{"compound": "amorphous SiN (atomic ratio Si:N = 61:39, mass density 2.563 g cm⁻³)", "method": "r2SCAN+rVV10", "remark": "a learned potential made the glass", "Young's modulus [GPa]": 172, "mean coordination": 3.56, "mean bond length [Å]": 1.969, "formation energy [eV/atom]": -0.597, "pressure [GPa]": -2.9}
{"compound": "amorphous B0.542C0.458:H (17 at.% H, mass density 2.262 g cm⁻³)", "method": "r2SCAN+rVV10", "remark": "a learned potential made the glass", "Young's modulus [GPa]": 263, "mean coordination": 4.31, "mean bond length [Å]": 1.647, "formation energy [eV/atom]": 0.279, "pressure [GPa]": 3.0}